Simulation summary

formula, symmetry, case, theory, result
Ga2Al4P3As3, "Pm, No. 6", -1.5% (001) biaxial strain, DFT (PBEsol), orientationally averaged effective hole mass (harmonic average) 0.256 m₀; energy relative to the unstrained structure 5.469 meV/atom; mean in-plane stress (negative in compression) -2.716 GPa
MnAlBSnO6, R3, -, DFT (PBEsol), average volume per atom 10.3 Å³/atom
Cu2PbS3, "Cc, No. 9", -, DFT (PBEsol), density of states N(E) averaged over approximately EF ± 0.4 eV 0.568 states/eV per atom
MgSnS2, "Pmmm, No. 47", -, WC, density of states N(E) averaged over approximately EF ± 0.4 eV 0.069 states/eV per atom
MgZn3Te4, P-43m, -, PET-OMat-S (machine-learned potential), bulk modulus 40 GPa
Ti2AlC MAX phase, -, +2% uniaxial strain parallel to [0001], r2SCAN meta-GGA, average lateral strain -0.293 %
Sn3CdO4, "Amm2, No. 38", -, r2SCAN+rVV10, density of states N(E) averaged over approximately EF ± 0.2 eV 0.033 states/eV per atom
YPd5Te, "P4/mmm, No. 123", -, HSEsol, calculated energy band gap 0.00 eV